- gas-phase dissociative electron attachment e⁻ + TiF4(NHMe2) → TiF3(NHMe2) + F⁻: PBE0-D3(BJ)//ωB97X-D3(BJ) (remark: not checked against measurements) thermochemical threshold at 0 K 2.10 eV
- bare CoSi2(111), ending in a Si-Co-Si trilayer, Br atom (bonded to Si and Co of the surface; one of 2 alike) of reacted Br2 (split into 2 × Br (on Co and Si)), coverage 0.91 per nm²: r²SCAN+rVV10 (remark: other products may be lower) r(Br_ads–Si_surf) 2.36 angstrom, r(Br_ads–Co_surf) 2.52 angstrom, height along the surface normal, measured from the adsorbate-free slab's topmost heavy atom 1.8 angstrom
- HfO2 (amorphous, bare surface), reaction [C6H5N]H* + MoCl5 → [C6H5N]MoCl4* + HCl at a full inhibitor layer of aniline (bound by aniline → C6H6N* + H*; 1.7 per nm²), less one molecule per cell,, lateral cell area: 1.19 nm²: HSE06-D3(BJ)//r²SCAN+rVV10 (remark: not checked against measurements; one patch of a glass that a learned potential made; other bonds change too; the reference layer relaxed to a lower form) E(adsorbed products) − E(separated reactants) -3.59 eV, energy of the separated products relative to the separated reactants -2.52 eV
- gas-phase dissociative electron attachment e⁻ + MoCp2(OMe) → MoCp(OMe)⁻ + Cp: B2GP-PLYP-D3(BJ)//ωB97X-D3(BJ) (remark: not checked against measurements; spin-contaminated; an electronic state is unsure) thermochemical threshold at 0 K 3.31 eV
- the product complex of the gas-phase reaction CoCp(CO)2 + SiH(NH2)3 → CoH(CO)2 + Si(NH2)3(cyclo[CHCHCHCHCH]), singlet; second reactant: a molecular model of a hydride on nitride; surface modeled: silicon nitride: PW6B95-D3(BJ)//ωB97X-D3(BJ) (ωB97X-V for some structures) (remark: not checked against measurements) relative enthalpy ΔH at 298 K (isolated reactants taken as zero) 71.4 kJ mol⁻¹
- hydroxylated anatase TiO2(001) at 4.7 terminal OH per 100 Å² after adsorbing 4.7 HF per 100 Å², lateral cell area of 1.28 nm²: r²SCAN+rVV10 (remark: a rebuilt layer, which a real surface needn't reach; from a provisional projection) initial-state average ICOHP of the back bonds to O left unbroken, for surface Ti that gains 1 added F neighbors -4.64 eV, post-modification mean ICOHP of surviving back bonds to O at surface Ti bonded to 1 added F -4.72 eV
- Si0.5Ge0.5(100)-2×1 passivated with one hydrogen atom per dimer atom, recoil ejection of GeH from the surface, kick 25° from the outward normal at a random open azimuth to the group GeH as a whole, which has 2 Ge-Ge and 1 Ge-Si bonds to the surface and whose Ge lies 1.45 Å below the highest atom, 1.22 nm² cell at 0 K, one trajectory after a recoil of 8.49 eV: r²SCAN molecular dynamics rise in potential energy 12.76 fs into the simulation 1.02 eV, rise in potential energy 25.32 fs into the simulation 2.75 eV, rise in potential energy 42.85 fs into the simulation 4.26 eV, rise in potential energy 62.13 fs into the simulation 4.57 eV, rise in potential energy 87.62 fs into the simulation 5.85 eV, rise in potential energy 119.79 fs into the simulation 6.49 eV
- the aqueous cleavage of the Ga-As bond of Ga(OH)2(H2O)-AsH2 (a cluster model of GaAs) by H3PO4, 4 further explicit waters, etchant at 1 mol/L, a path on which the metal first binds the new group: PBE0-D3(BJ)/SMD//B3LYP-D4 (remark: this method missed its lab check; includes the metal's uptake of water; the metal may hold too few waters) ΔG of the reactant complex vs. separated reactants (25 °C) -30.9 kJ mol⁻¹, first transition-state free energy referenced to the reactants at infinite separation (gallium–oxygen bond formation, 25 °C) 7.4 kJ mol⁻¹, G(first intermediate) − G(separated reactants) at 25 °C (intermediate with the bond intact and a new non-water group on the metal) -45.0 kJ mol⁻¹, Gibbs free energy of TS2 (2 H transfers) relative to the separated reactants at 25 °C 25.6 kJ mol⁻¹, G_rel of intermediate 2 after coordination of a new non-water ligand to the metal and before bond cleavage (25 °C, reference: separated reactants) -11.5 kJ mol⁻¹, ΔG(TS3, Ga–As cleavage) vs. separated reactants at 25 °C 0.9 kJ mol⁻¹
- ScSi (201) (Cmcm, No. 63), axes: 4.0 × 9.9 × 3.7 Å: rev-vdW-DF2 (remark: not checked against measurements) electron work function 3.9 eV
- Ta2Co (I4/mcm): r²SCAN + Boltzmann transport with electron-phonon scattering (remark: this method missed its lab check on Hall coefficients for a constant mean free path) ordinary Hall coefficient for B ∥ a and ωcτ ≪ 1 at 295 K (RH < 0 for electrons) 2.66 ×10⁻¹⁰ m³/C, weak-field ordinary Hall constant at 295 K for a c-axis field (positive if hole-like) -1.64 ×10⁻¹⁰ m³/C, orientation-averaged normal Hall coefficient at 295 K (low field, negative for n-type conduction) 1.23 ×10⁻¹⁰ m³/C, Hall mobility μH limited by electron-phonon scattering (T = 295 K, from orientationally averaged quantities) 2.6 cm² V⁻¹ s⁻¹
- CdS (P63mc, No. 186), Li solute atom at an Cd lattice site near the I2 SF on (0001), q = -1: HSE06 on r²SCAN geometries (remark: not checked against measurements) dopant segregation energy at the site closest to the fault plane, taken from the side of the polar fault with the lower dopant energy, negative values meaning segregation is favored 0.036 eV, dopant segregation energy at the most favorable site near the fault, taken from the side of the polar fault with the lower dopant energy, negative values meaning segregation is favored 0.008 eV
- gas-phase reaction Cu(hfac)2 → Cu(hfac) + hfac, hfac: hexafluoroacetylacetonate: optB88-vdW//PBE0-D3(BJ) (remark: not checked against measurements) ΔH_298K of reaction 306.7 kJ mol⁻¹